Computed values

SevenNet-l3i5 (machine-learned potential) run on zinc-blende InAs (space group F-43m), +3% biaxial strain in the (110) plane finished: energy relative to the unstrained structure = 14.38 meV atom⁻¹, ⟨σ∥⟩ (tension positive) = 2.565 GPa
rev-vdW-DF2 run on half-Heusler TiNiSn (space group F-43m), +1.5% biaxial strain in the (001) plane finished: energy relative to the unstrained structure = 5.793 meV atom⁻¹, ⟨σ∥⟩ (tension positive) = 3.435 GPa
MACE-MPA-0 (machine-learned potential) run on ordered Ge1.5Si1.5N4 (space group Imm2), +2.25% biaxial strain in the (100) plane finished: energy relative to the unstrained structure = 17.27 meV atom⁻¹, ⟨σ∥⟩ (tension positive) = 12.55 GPa
DFT-PBE run on zinc-blende ZnSe (space group F-43m), +1% biaxial strain in the (001) plane, other dimensions held finished: energy relative to the unstrained structure = 1.358 meV atom⁻¹
DFT-PBE run on GaAl2P2As (space group Cm), +2% biaxial strain in the (001) plane finished: energy relative to the unstrained structure = 8.966 meV atom⁻¹, ⟨σ∥⟩ (tension positive) = 3.254 GPa
MACE-MPA-0 (machine-learned potential) run on CdZn2O3 (space group P3m1), +2% biaxial strain in the (0001) plane finished: energy relative to the unstrained structure = 5.278 meV atom⁻¹, ⟨σ∥⟩ (tension positive) = 3.004 GPa
PET-OMat-S (machine-learned potential) run on cobalt chromite (space group F-43m), -1.5% biaxial strain in the (111) plane finished: energy relative to the unstrained structure = 4.936 meV atom⁻¹, ⟨σ∥⟩ (tension positive) = -4.763 GPa
rev-vdW-DF2 run on Ge2SbGaTe5 (space group P3m1), +3% biaxial strain in the (0001) plane finished: energy relative to the unstrained structure = 9.357 meV atom⁻¹, ⟨σ∥⟩ (tension positive) = 1.714 GPa
DFT-PBE run on tungsten disulfide, sheet, -1% biaxial strain in its plane finished: energy relative to the unstrained structure = 3.215 meV atom⁻¹, average in-plane stress (tensile positive) = -1.621 N/m
DFT-PBE run on Ga2AlPAs2 (space group P3m1), -0.5% biaxial strain in the (0001) plane finished: energy relative to the unstrained structure = 0.563 meV atom⁻¹, ⟨σ∥⟩ (tension positive) = -0.805 GPa
MACE-MPA-0 (machine-learned potential) run on ScCuS2 (space group P3m1), -0.8% uniaxial strain along [0001] finished: energy relative to the unstrained structure = 0.447 meV atom⁻¹, axial stress under uniaxial loading (tensile positive) = -0.980 GPa
DFT-PBEsol run on Si2N2O (space group Cmc21), -1.6% biaxial strain in the (001) plane finished: energy relative to the unstrained structure = 6.271 meV atom⁻¹, ⟨σ∥⟩ (tension positive) = -4.832 GPa
DFT-r2SCAN run on ordered Zr0.25Ti0.75O2 (space group P-4m2), -3.6% biaxial strain in the (110) plane finished: energy relative to the unstrained structure = 22.90 meV atom⁻¹, ⟨σ∥⟩ (tension positive) = -8.233 GPa
SevenNet-l3i5+D3(BJ) (machine-learned potential) run on Ba2SrTi3O9 (space group Pmm2), -0.5% uniaxial strain along [100] finished: energy relative to the unstrained structure = 0.213 meV atom⁻¹, axial stress under uniaxial loading (tensile positive) = -1.063 GPa
PET-OMat-S (machine-learned potential) run on MoAg (space group P4/mmm), +2.4% biaxial strain in the (001) plane finished: energy relative to the unstrained structure = 15.42 meV atom⁻¹, ⟨σ∥⟩ (tension positive) = 6.084 GPa
DFT (LDA) run on zirconium trichloride (space group P6_3/mcm), +1.6% biaxial strain in the (0001) plane finished: energy relative to the unstrained structure = 1.398 meV atom⁻¹, ⟨σ∥⟩ (tension positive) = 0.582 GPa